DFT results

FeIn2 (Fmmm), on the lattice of FeSn2 by DFT-LDA -> net spin moment 0.00 μB per atom
Rh4Ni (C2/m) by HSE06 hybrid DFT -> net spin moment 0.31 μB per atom